DFT results

With r2SCAN+rVV10 + harmonic transition-state theory on rescaled rev-vdW-DF2 geometries and vibrations, we obtain for inward diffusion of B at the Rh(110) surface (1.6 B atoms/nm², from its most stable site up to 2.15 Å deep to that 2.15 to 4.3 Å deep) (remark: not checked against measurements; a host atom moved far off its site) a log₁₀(k/s⁻¹) at 200 °C of -10.6, a log₁₀(k/s⁻¹) at 300 °C of -6.6 and a log₁₀(k/s⁻¹) at 400 °C of -3.7.

Calculations on H out-diffusion at the Ru(101̄0) surface (the most weakly bound atom of an adsorbed layer of 10.1 H atoms/nm² (7 per cell), with the others left on the surface, from its most stable site 2.15 to 4.3 Å deep to that up to 2.15 Å deep, no tunneling) with BEEF-vdW + harmonic transition-state theory on rescaled rev-vdW-DF2 geometries and vibrations (remark: not checked against measurements; the saddle leads to a state with another adatom moved) yield a log₁₀(k/s⁻¹) at 200 °C of 4.7, a log₁₀(k/s⁻¹) at 300 °C of 6.2 and a log₁₀(k/s⁻¹) at 400 °C of 7.2.

Calculations on inward diffusion of F at the Mo(100) surface (the most weakly bound atom of an adsorbed layer of 10.1 F atoms/nm² (8 per cell), with the others left on the surface, from its most stable site on the surface to that up to 2.15 Å deep) with BEEF-vdW + harmonic transition-state theory on rescaled rev-vdW-DF2 geometries and vibrations (remark: not checked against measurements; a lower route may have been missed; the saddle leads to a state with another adatom moved) yield a log₁₀(k/s⁻¹) at 200 °C of -32.7, a log₁₀(k/s⁻¹) at 300 °C of -24.8 and a log₁₀(k/s⁻¹) at 400 °C of -19.3.

With r2SCAN+rVV10 + harmonic transition-state theory on rescaled rev-vdW-DF2 geometries and vibrations, we obtain for P diffusion into the Si-terminated C54-TiSi₂(111) surface (axes a < b < c, 1.5 P atoms/nm², from its most stable site on the surface to that up to 2.15 Å deep) (remark: not checked against measurements; the clean surface is partly reconstructed; the saddle leads to a state with a displaced host atom) a log₁₀(k/s⁻¹) at 200 °C of -19.6, a log₁₀(k/s⁻¹) at 300 °C of -14.0 and a log₁₀(k/s⁻¹) at 400 °C of -10.1.